In3AlP4 in P3m1 was studied in GGA-PBEsol, where its bulk modulus K equals 71 GPa.